Calculated properties

Calculations on monoclinic CuAl$_2$S$_3$Br (#8) with PBEsol (remark: doubtful) yield a hole eff. mass (directional harmonic avg.) of 1.276 m₀. Calculations on orthorhombic MgSnPAs (#24) with TASK yield a hole eff. mass (directional harmonic avg.) of 0.359 m₀. With SCAN+rVV10, we obtain for rhombohedral CaSrSeTe (#160) a hole eff. mass (directional harmonic avg.) of 0.413 m₀. With r2SCAN, we obtain for CsNaTa2O6 (Fm-3m) (remark: doubtful) a hole eff. mass (directional harmonic avg.) of 1.522 m₀.